formula  symmetry  system  theory  remark  result
Sb1 Sc5 Te5  P-1  neutral Sb antisite on the Te site (Sb_{Te}) (site 2 of 3), 33-atom cell, μi = μi(pure element)  r2SCAN  -  defect formation enthalpy ΔHf 0.66 eV
Sc6CoNiIn4  I4/mmm  -  WC  doubtful: a missing or small moment may come from starting with too little spin, or none  largest atomic spin magnetic moment 0.000 μ_B
Cu1 Rh4 Sb3 Sr2  C222  Rh-site Pt (Pt_{Rh}) (site 1 of 3), site fraction 1/12  PBEsol  -  substitution energy 0.10 eV
Cu1 Mg1 Ni1 Y1  F-43m  neutral missing Cu atom (v_{Cu}), 32 atoms/cell  rMS-RPBEl  -  average DOS within approximately ±0.4 eV of the Fermi level 0.670 states/eV per atom
H6 K3 Re1  Fm-3m  -  LAK  doubtful: the cells may differ in a second way, such as a distortion that only some of them made, so their differences needn't come from the stated change  theoretical maximum bandgap in the neighbourhood of the Fermi energy 2.115 eV
Co1 F6 Os1  R-3  Co-site Au (Au_{Co}), site fraction 1/4  r2SCAN  -  cell length a 5.011 Å; unit-cell edge length c 14.45 Å; mean dopant–neighbour distance over the 6 closest atoms 2.367 Å; relative change in mean atomic volume 3.747 %
rhombohedral LaAlO3  R-3c  Ag substituting for Al, 1 in 8  HSE06  doubtful: it includes the strain energy of another functional's geometry  substitution energy 10.65 eV
Ag4 Se4 Ti1  I-42m  Ti-site vanadium, site fraction 1/4  r2SCAN  -  total spin magnetic moment of the cell 1 μ_B; largest atomic spin magnetic moment 1.188 μ_B
CaAu2GaGe  P4/nmm  (100) surface, 6.4 Å film  r2SCAN  -  E_surf 0.89 J/m2
Ta3NbNi2Si4  Cm  -  r2SCAN  -  atomic volume 14.0 Å³/atom
Ni2 Pt3 Y1  P6/mmm  neutral missing Ni atom (v_{Ni}), 36 atoms/cell  HSE06  -  average DOS within approximately ±0.4 eV of the Fermi level 0.608 states/eV per atom
W3B  Cmcm  -  r2SCAN  -  atomic volume 13.3 Å³/atom
Ag1 Mg5 Rh1  P4/mmm  Rh-site Ni (Ni_{Rh}), site fraction 1/4  r2SCAN  -  average DOS within approximately ±0.4 eV of the Fermi level 0.405 states/eV per atom
Mg1 Zr1  P4/nmm  (101) facet, 8.7 Å slab  r2SCAN  -  E_surf 1.36 J/m2
TaWMo2Se8  Imm2  V substituting for Mo, 1 in 4  LDA  doubtful: the cells may differ in a second way, such as a distortion that only some of them made, so their differences needn't come from the stated change  average DOS within approximately ±0.4 eV of the Fermi level 0.441 states/eV per atom
Sc3In2AlN6  P-3m1  O substituting for N (site 3 of 3), 1 in 18  rSCAN  doubtful: it includes the strain energy of another functional's geometry  substitution energy -1.83 eV